the reaction Si2H6* → 2 SiH3* on Mo(110) precovered with 10.7 F per nm² (1.12 nm² cell) was studied in harmonic transition-state theory on r2SCAN+rVV10//rev-vdW-DF2 (remark: the same calculation in rev-vdW-DF2 missed its lab check on clean surfaces' barriers; the layer rearranges into a higher form than its reference, and a lower one may exist; an adsorbed state may be short-lived; the layer has a lower arrangement that the search missed; only an estimate, as no saddle converged; further bonds break past the saddle), where its log10 of the reverse rate coefficient in s⁻¹ per surface site at 300 °C, for unit coverages of the reacting species equals -17.3.